Calculated properties

Within r²SCAN on r²SCAN+rVV10 geometries, a surface N atom (bonded to H and Si, and to V of the adsorbate; donating an H bond to N; level with the adsorbate-free surface's top heavy atom) beside the adsorbed product of the step N-H* + VO(OiPr)3 → N-VO(OiPr)2* + iPrOH on β-Si3N4 (0001) facet functionalized with NH2 at 6.0/nm² and NH at 6.0/nm² (at a coverage of 0.67/nm²) (remark: the product may have lower forms) is found to have an atoms-in-molecules (AIM) charge on N in the ground state of -1.65 e and a net Bader charge of the core-ionized nitrogen atom, core-hole charge included of -1.42 e.
Within r²SCAN on r²SCAN+rVV10 geometries, an N atom (in C6H18N3Ti; bonded to 2 C and Ti; one of 3 alike) of the adsorbed product of the step Si-H* + Ti(NMe2)4 → Si-Ti(NMe2)3* + HNMe2 on (100)-oriented Si0.5Ge0.5 in the 2×1 dimer reconstruction with one chemisorbed H at every dimer atom (at a coverage of 0.82/nm²) (remark: one random arrangement of the alloy; the product may have lower forms) is found to have an atoms-in-molecules (AIM) charge on N in the ground state of -1.25 e, a net Bader charge of the core-ionized nitrogen atom, core-hole charge included of -1.19 e, a screening electrons gained by the adsorbate with the core hole (Bader count, which overstates charge transfer) of 0.26 and a spread of initial-state N 1s binding-energy shifts over like sites (maximum minus minimum) of 0.05 eV.
An N atom (bonded to 2 C, and to Hf of the surface) of intact adsorbed pyridine on aminated (001) surface of monoclinic HfO2 with 3.8 bridging NH2 and 3.8 bridging OH groups per nm² (at a coverage of 0.95/nm²) was studied in r²SCAN on r²SCAN+rVV10 geometries (remark: the surface is metastable, as it has a lower form), where its atoms-in-molecules (AIM) charge on N in the ground state equals -1.34 e, its net Bader charge of the core-ionized nitrogen atom, core-hole charge included equals -1.19 e and its screening electrons gained by the adsorbate with the core hole (Bader count, which overstates charge transfer) equals 0.13.
Within r2SCAN, B on N's site next to C on N's site in h-BN (P63/mmc) (at the measured lattice, charge +3) is found to have a mean Bader charge on 2 N atoms at 3.1 Å from the defect centre of -2.21 e, a Bader atomic charge at a single B site (distance to defect centre: 3.3 Å) of 2.20 e, a Bader atomic charge at a single B site (distance to defect centre: 3.5 Å) of 2.20 e and a Bader atomic charge at a single N site (distance to defect centre: 3.9 Å) of -2.22 e.
Within r2SCAN, a complex of a cadmium atom occupying a gallium lattice site and a scandium atom occupying a gallium lattice site (Cd_Ga–Sc_Ga) in wurtzite gallium nitride (charge state -1) is found to have a Bader atomic charge at a single N site (distance to defect centre: 1.3 Å) of -1.62 e, a Bader atomic charge at a single N site (distance to defect centre: 2.2 Å) of -1.67 e, a mean Bader charge on 2 N atoms at 2.7 Å from the defect centre of -1.59 e, a Bader atomic charge at a single Ga site (distance to defect centre: 2.8 Å) of 1.61 e, a mean Bader charge on 2 N atoms at 3.2 Å from the defect centre of -1.67 e and a Bader atomic charge at a single Ga site (distance to defect centre: 3.6 Å) of 1.61 e.
An N atom (in C12H29N3Ta; bonded to C and Ta) of the adsorbed product of the step O-H* + Ta(NtBu)(NEt2)3 → O-Ta(NtBu)(NEt2)2* + HNEt2 on am-Ta2O5 with a surface OH concentration of 4.7 per nm² (at a coverage of 0.79/nm²) was studied in r²SCAN on r²SCAN+rVV10 geometries (remark: one small patch, and a learned potential made the glass; the surface is metastable, as it has a lower form; the product may have lower forms), where its atoms-in-molecules (AIM) charge on N in the ground state equals -1.27 e, its net Bader charge of the core-ionized nitrogen atom, core-hole charge included equals -1.14 e and its screening electrons gained by the adsorbate with the core hole (Bader count, which overstates charge transfer) equals 0.17.
Within r²SCAN on r²SCAN+rVV10 geometries, a surface N atom (bonded to 5 Ti, and to Si of the adsorbate; 0.1 Å above the adsorbate-free surface's top heavy atom) beside intact adsorbed SiH3Cl on clean TiN(100) surface (at a coverage of 0.86/nm²) (remark: at best metastable, as a reacted form is lower) is found to have an atoms-in-molecules (AIM) charge on N in the ground state of -1.94 e and a net Bader charge of the core-ionized nitrogen atom, core-hole charge included of -1.59 e.
Within r2SCAN, an added N atom (bonded to 1 N at 1.40 Å and 3 Ti at 2.04 to 2.16 Å; in the electrode's outer plane) at interstitial N (in the electrode's outer plane) in a stack of O-enriched TiN(001)/monoclinic HfO2(010)/TiN(001) heterostructure (O excess of 7.5 nm⁻²) (remark: one small model of the interface; includes a wider rearrangement of the stack) is found to have a nitrogen net charge from Bader partitioning of the ground-state density of -0.97 e.
Within r²SCAN on r²SCAN+rVV10 geometries, a surface N atom (bonded to 2 H, and to C of the adsorbate; 0.8 Å above the adsorbate-free surface's top heavy atom; one of 2 alike) beside reacted hexafluorobutadiene (turned into C4H4F6N2 (with H4N2 from the slab, on Si)) on dimerized Si(100) (2×1) fully covered by NH2/H pairs, one per dimer, with the NH2 groups in line along one side of the row (at a coverage of 0.85/nm²) (remark: other products may be lower) is found to have an atoms-in-molecules (AIM) charge on N in the ground state of -1.25 e, a net Bader charge of the core-ionized nitrogen atom, core-hole charge included of -1.28 e and a spread of initial-state N 1s binding-energy shifts over like sites (maximum minus minimum) of 0.27 eV.
Within r2SCAN, a complex of a hafnium atom occupying an aluminum lattice site and a nitrogen self-interstitial (Hf_Al–N_i) in wurtzite aluminum nitride (charge 0, atom: N with 1 N at 1.49 Å, 2 Al at 1.78 to 1.90 Å and 1 Hf at 2.06 Å, part of the defect) is found to have a QTAIM atomic charge of N in the ground state of -1.44 e and a N Bader charge variation ΔQ with respect to the perfect lattice of 0.96 e.
An N atom (in C2H6N; bonded to 2 C, and to Ir of the surface) of the adsorbed product of the step Ti(NMe2)3* → Ti(NMe2)2* + NMe2* (earlier: Ti(NMe2)4 dissociates at its bond to NMe2) on uncovered (111) face of iridium (at a coverage of 0.98/nm²) was studied in r²SCAN on r²SCAN+rVV10 geometries (remark: the product may have lower forms), where its atoms-in-molecules (AIM) charge on N in the ground state equals -1.05 e, its net Bader charge of the core-ionized nitrogen atom, core-hole charge included equals -1.12 e and its screening electrons gained by the adsorbate with the core hole (Bader count, which overstates charge transfer) equals 0.80.
An N atom (in C16H41HfN4; bonded to H, 2 C and Hf) of reacted Hf(NEt2)4 (turned into C16H41HfN4 (with H from the slab, on O)) on amorphous Al2O3 with 7.2 OH per nm² (coverage 0.45 per nm²) was studied in r²SCAN on r²SCAN+rVV10 geometries (remark: one small patch, and a learned potential made the glass; the surface is metastable, as it has a lower form; other products may be lower), where its atoms-in-molecules (AIM) charge on N in the ground state equals -1.17 e, its net Bader charge of the core-ionized nitrogen atom, core-hole charge included equals -1.18 e and its screening electrons gained by the adsorbate with the core hole (Bader count, which overstates charge transfer) equals 0.06.
A surface N atom (bonded to 4 Ta, and to Zr of the adsorbate; 0.3 Å above the adsorbate-free surface's top heavy atom) beside intact adsorbed ZrCp(NMe2)3 on bare cubic TaN(100), distorted (coverage 0.65 per nm²) was studied in r²SCAN on r²SCAN+rVV10 geometries (remark: the thin slab distorts; the surface is metastable, as it has a lower form), where its atoms-in-molecules (AIM) charge on N in the ground state equals -1.66 e and its net Bader charge of the core-ionized nitrogen atom, core-hole charge included equals -1.41 e.
Within r2SCAN, nitrogen interstitial migration in Os (osmium) (P6_3/mmc, No. 194) (at the top of the highest barrier on the 3D diffusion pathway, 3 Os neighboring N) is found to have a QTAIM atomic charge q(N) of -1.01 e and a QTAIM atomic basin volume of N of 7.0 Å^3.
An N atom (in a molecule with no bond to the surface; bonded to 2 C and Zr; one of 4 alike) of intact adsorbed Zr(NMe2)4 on SiO2(101) (α-cristobalite, OSiMe3: 2.4 nm⁻², OH: 2.4 nm⁻²) (at a coverage of 0.61/nm²) was studied in r²SCAN on r²SCAN+rVV10 geometries (remark: one of several forms of this termination), where its atoms-in-molecules (AIM) charge on N in the ground state equals -1.29 e, its net Bader charge of the core-ionized nitrogen atom, core-hole charge included equals -1.22 e, its screening electrons gained by the adsorbate with the core hole (Bader count, which overstates charge transfer) equals 0.05 and its spread of initial-state N 1s binding-energy shifts over like sites (maximum minus minimum) equals 0.31 eV.
An N atom (bonded to N and C) of intact adsorbed benzotriazole on clean (101) face of TiO2 in the anatase structure (at a coverage of 0.86/nm²) was studied in r²SCAN on r²SCAN+rVV10 geometries, where its atoms-in-molecules (AIM) charge on N in the ground state equals -0.57 e, its net Bader charge of the core-ionized nitrogen atom, core-hole charge included equals -0.71 e and its screening electrons gained by the adsorbate with the core hole (Bader count, which overstates charge transfer) equals 0.12.